1. HfSn2S4Se2 (space group Cm): rVV10 (remark: without LO-TO splitting) highest-frequency Γ mode without LO–TO splitting 306 cm-1